Cu (Fm-3m), free-standing 1.14 nm thick (110) film, 9 atomic layers, with 5.5 F atoms/nm² adsorbed in an ordered layer on the top face, 300 K, current along [1-10] by r2SCAN (remark: not checked against measurements) -> ballistic conductance per unit width 13.4 G₀/nm, ballistic conductance per unit cross-sectional area 0.914 ×10¹⁵ S/m², per-area ballistic conductance ratio (G/A)/(G/A)_bulk 0.778, fraction of bulk conductivity at the same constant scattering time 0.594, fraction of the adsorbate-free film's ballistic conductance along the same lattice direction 0.781
wurtzite-structure ZnO with 8.33% of its cation sites occupied by Cd, (0001) film at +3% biaxial strain, one quasi-random Zn44Cd4O48 cell, single domain by LDA (remark: the same calculation in r2SCAN+rVV10 missed its lab check) -> effective d33 of a film clamped by its substrate, along the film normal 11.34 pm/V
clean Ag(111), ordered monolayer of the sulfonic acid C10H5F17O3S (R-SO3H → RSO3* + ½ H2, R = 1H,1H,2H,2H-perfluorodecyl), 3.47 molecules per nm², 1 per cell by r2SCAN+rVV10 on rev-vdW-DF2 geometries (remark: not checked against measurements) -> energy change per molecule on reaction of the gas with the uncoated surface (negative if energy is released) -2.08 eV, φ (uncoated substrate) 4.56 eV
amorphous In-Ga-Zn oxide (In:Ga:Zn = 1:3:6), Ga atom (with a share of the trapped electrons; neighbours O at 1.86, 1.87 and 1.94 Å; nearest metal Ga at 2.47 Å; 3.95 Å from the defect) at interstitial H (charge -1; as a hydroxyl; nearest metals Zn at 2.4 Å, In at 2.6 Å, Ga at 2.6 Å, Ga at 2.6 Å and Zn at 2.7 Å) by r2SCAN (remark: such values missed their lab check; a learned potential made the glass; metals trap two of the electrons, and in HSE06 such forms are almost never as stable as charge +1) -> gallium-71 quadrupolar coupling C_Q -15.8 MHz, quadrupolar asymmetry 0.54
amorphous In-Ga-Zn oxide (In:Ga:Zn = 1:4:1), O atom (bonded to 2 In, 1 Ga and 1 Zn; 3.52 Å from the defect) at an O vacancy (charge +2; the missing O was bonded to 3 Ga; nearest metals Ga at 2.4 Å, Ga at 2.8 Å, Ga at 2.9 Å, Ga at 3.2 Å and Ga at 3.3 Å) by HSE06 on r2SCAN geometries (remark: such values missed their lab check; a learned potential made the glass; includes a lasting rearrangement of the glass) -> C_Q(¹⁷O) 2.72 MHz
zinc-blende gallium monoarsenide, Cr on the Ga site (CrGa), charge -1, spin 2, about Cs symmetry, nucleus: As with 3 Ga at 2.41 to 2.43 Å and 1 Cr at 2.51 Å, 2.51 Å from the atom with the most spin by HSE06 -> ⁷⁵As nuclear quadrupole coupling constant -98.9 MHz, η_EFG 0.05, spin-up minus spin-down electron count in the atom's Voronoi cell -0.010 electrons, s-projected spin magnetization within the atom's PAW sphere -0.004 electrons, p-orbital spin population in the atom's PAW sphere -0.035 electrons, d contribution to the site's PAW-sphere spin magnetisation 0.007 electrons
CaF2 (Fm-3m), La on Ca's site, net spin 1 μB at charge 0 and 0 μB at charge -1, in a metastable form at charge -1 by HSE06 (remark: such barriers missed their lab check, and real ones can be far lower) -> height of the crossing point above the initial-state minimum in the configuration coordinate diagram, electron capture at q = 0 0.31 eV
amorphous SiOₓ with x = 1.75 (modelled as Si40O70), reaction Si-Si + HCl → Si-Cl + H-Si of one molecule with one Si-Si bond, at one 2.35 Å bond picked for a low transition state, with the attacked Si bonded to 3 O and 1 Si, and the leaving Si to 3 O and 1 Si at angles of 102°, 103° and 132° to the bond by PBE0-D3(BJ) on r2SCAN+rVV10 geometries (remark: barely checked against measurements; the glass is a bond-switching model; probably about 0.2 eV too low, to judge by coupled cluster on molecules; the highest of 2 saddles) -> barrier height ΔE‡ relative to the infinitely separated molecule and glass 1.12 eV, energy barrier relative to the most stable pre-reaction complex at the bond 1.46 eV
Ge(001)-(2×1) slab with the remaining surface sites passivated by chlorine, band of the antisymmetric Si-H stretch of SiH3 bonded to Ge (2 modes per cell) at the reacting site after the step SiH4(g) → SiH3* + H* (at the two atoms of one dimer (bare Ge and bare Ge)), 2.6 nm² cell by rev-vdW-DF2 (remark: not checked against measurements; the product may have lower forms) -> infrared intensity per cell for polarization perpendicular to the surface 1.1 km/mol
α-AlF3(11-20), reaction AlBr* + F* + HBr(g) → AlBr2* + HF(g) at a top Al atom (originally bonded to 5 F), 1.39 nm² cell by rev-vdW-DF2//r2SCAN+rVV10 (remark: not checked against measurements; a state may be metastable) -> ΔE of ligand uptake 0.81 eV
amorphous In-Ga-Zn oxide (In:Ga:Zn = 2:3:1), O atom (bonded to 2 In and 1 Ga at 1.82 to 2.13 Å), defect-free, quenched sample 4 by r2SCAN (remark: such values missed their lab check; a learned potential made the glass) -> C_Q(¹⁷O) 5.15 MHz, quadrupolar asymmetry 0.41
amorphous Ga-Zn-O with Ga:Zn = 1:1, O atom (bonded to 2 Ga and 1 Zn; 3.84 Å from the defect) at an O vacancy (charge 0; the missing O was bonded to 2 Ga and 1 Zn; nearest metals Ga at 1.2 Å, Ga at 1.6 Å, Zn at 2.1 Å, Zn at 2.8 Å and Ga at 3.2 Å) by r2SCAN (remark: such values missed their lab check; a learned potential made the glass) -> C_Q(¹⁷O) 5.71 MHz, quadrupolar asymmetry 0.67